| formula | symmetry | functional | result |
|---|---|---|---|
| C20H5F5 | P-1 | r2SCAN+rVV10 | first-neighbor distance r(C–H) 1.08 Å; nearest-neighbour C–C distance 1.22 Å; first-neighbor distance r(C–F) 1.32 Å |
| intermetallic CaAgAl3 | I4mm, no. 107 | r2SCAN meta-GGA | first-neighbor distance r(Ag–Al) 2.58 Å; first-neighbor distance r(Ca–Ag) 3.21 Å |
| cubic distrontium silicide | Fm-3m, no. 225 | r2SCAN meta-GGA | first-neighbor distance r(Sr–Si) 3.30 Å |
| GaNaSiF6 | P312, no. 149 | r2SCAN meta-GGA | first-neighbor distance r(Si–F) 1.70 Å; first-neighbor distance r(Na–F) 2.27 Å; first-neighbor distance r(Ga–F) 2.64 Å |